DFT results

LDA run on SiGe2C (space group P3m1, no. 156) finished: heat of formation = 0.6 eV atom⁻¹
MACE-MPA-0 (machine-learned potential) run on In3Ga2Sb4As (space group R3m) finished: heat of formation = -0.1 eV atom⁻¹